Simulation summary

Bi₃ScO₄Se₂ [Amm2] was studied in DFT (r2SCAN) (remark: doubtful: it includes the strain energy of another functional's geometry), where its ΔE_mix vs. I4/mmm Bi₂O₂Se and I4/mmm Sc₂O₂Se equals 27.88 meV per atom.
α-MoSi₂(110) (film 13.5 angstroms in thickness) was studied in PET-MAD-S 1.6 (machine-learned potential), where its surface energy σ equals 2.2 J/m2.
Within DFT (r2SCAN), Csᵢ× in Os₂CsO₆ [Fd-3m] (36 atoms per supercell) (remark: doubtful: the average over energy may be far from the value at the Fermi level itself, and can even change the other way) is found to have a N(E) within ~0.4 eV of EF of 0.524 states/eV per atom.
Within DFT (LDA), Se substituting for N (site 2 of 6) in AlB5N6 [Cm] (1 in 18) (remark: doubtful: it includes the strain energy of another functional's geometry) is found to have a substitutional energy of 5.2 eV.
Within MACE-MPA-0 (machine-learned potential), NiCoRuVSi₈ [Cm] is found to have a polycrystalline shear modulus in the Voigt-Reuss-Hill approximation of 46.57 GPa, a Hill Young's modulus EH of 126.6 GPa, a maximum zone-centre phonon frequency ω_max of the modelled cell of 444.6 cm-1, a ΔE_mix vs. C2/m Ru₂CoNiSi₈ and C2/m V₂CoNiSi₈ of 24.55 meV per atom, a νH of 0.359 and a polycrystalline longitudinal sound velocity of 6.611 km s⁻¹.
Within PBE+D3(BJ), V_{S}× (next to 3 Sb) in BiSb₃S₂Te₄ [Cm] (30 atoms per supercell) is found to have an average outward displacement of the defect's nearest neighbors of -0.075 Å and a maximum host-atom displacement Δr_max of 0.114 Å.
Within HSE06@PBE, Al4AsSb2P [Pm] is found to have a calculated maximum gap around the Fermi energy of 1.108 eV and a calculated gap between the highest occupied and lowest unoccupied levels of 1.108 eV.
Within DFT (LDA), the (110) surface of CsKSiF6 [F-43m] (9.1 Å film) is found to have a calculated electronic band gap of 6.8 eV.
RhRu₅(100) [C2/m] (film 19.6 angstroms in thickness) was studied in DFT (r2SCAN) (remark: doubtful: it includes the strain energy of another functional's geometry), where its surface energy σ equals 2.7 J/m2.
Br_{Se} in SiSeS [Pban] (1/16 substitution) was studied in HSEsol (remark: doubtful), where its calculated maximum gap around the Fermi energy equals 1.578 eV.
NbScC₂(11-20) [R-3m] (film 9.6 angstroms in thickness) was studied in DFT (PBEsol), where its WF equals 3.5 eV.
Within DFT (r2SCAN), NbZrTi₂O₈ [C222] is found to have a N(E) within ~0.4 eV of EF of 0.294 states/eV per atom, a degree of spin polarisation around EF of 73.00 % and a largest single-site spin moment (m_max) of 0.357 Bohr magnetons.